Simulation summary

monoclinic BaCu2(AsO4)2 (P2_1/c) by r2SCAN meta-GGA => Neel temperature 32 K, mean field temperature 56 K, Curie Weiss temperature -45 K, magnon bandwidth 31 meV, fastest magnon speed 16 km/s, slowest magnon speed 4.2 km/s